{"formula": "4H-SiC", "case": "scandium incorporated on the carbon sublattice (Sc(C)), 4H polytype, hexagonal (h) C site, charge +1, Sc relaxed off the site, like an interstitial beside a vacancy, no free-carrier scattering, averaged over directions", "xc": "HSE06 (partly with r2SCAN force constants) + T-matrix and Boltzmann transport", "remark": "the same calculation in r2SCAN missed its lab check on dopants that give free carriers; the defect's scattering is probably a little low; from a small supercell, whose images affect the defect strongly", "threshold defect concentration (10% decrease in lattice thermal conductivity κ_lat, 300 K) [per cm³]": 3e+18, "threshold defect concentration (50% decrease in lattice thermal conductivity κ_lat, 300 K) [per cm³]": 4.9e+19}
{"formula": "zinc blende GaAs", "case": "phosphorus incorporated on the gallium sublattice (P(Ga)), charge +1, 1 unpaired electron, no free-carrier scattering", "xc": "r2SCAN + T-matrix and Boltzmann transport", "remark": "this method missed its lab check on dopants that give free carriers; the defect's scattering is probably a little low; leaves out scattering by the defect's spin or reorientation", "threshold defect concentration (10% decrease in lattice thermal conductivity κ_lat, 300 K) [per cm³]": 2.8e+18, "threshold defect concentration (50% decrease in lattice thermal conductivity κ_lat, 300 K) [per cm³]": 5.8e+19}
{"formula": "BN", "sg": "F-43m, no. 216", "case": "interstitial oxygen atom (O(i)), charge +1, 1 unpaired electron, no free-carrier scattering", "xc": "PBEsol (partly with r2SCAN force constants) + T-matrix and Boltzmann transport", "remark": "the same calculation in r2SCAN missed its lab check on dopants that give free carriers; the defect's scattering is probably a little low; leaves out scattering by the defect's spin or reorientation; from a small supercell, whose images affect the defect strongly", "threshold defect concentration (10% decrease in lattice thermal conductivity κ_lat, 300 K) [per cm³]": 6.6e+18, "threshold defect concentration (50% decrease in lattice thermal conductivity κ_lat, 300 K) [per cm³]": 1.1e+20}
{"formula": "cubic InP", "sg": "F-43m, no. 216", "case": "calcium incorporated on the indium sublattice (Ca(In)), charge -1, no free-carrier scattering", "xc": "PBEsol (partly with r2SCAN force constants) + T-matrix and Boltzmann transport", "remark": "the same calculation in r2SCAN missed its lab check on dopants that give free carriers; the defect's scattering is probably a little low", "threshold defect concentration (10% decrease in lattice thermal conductivity κ_lat, 300 K) [per cm³]": 1.5e+18, "threshold defect concentration (50% decrease in lattice thermal conductivity κ_lat, 300 K) [per cm³]": 3.1e+19}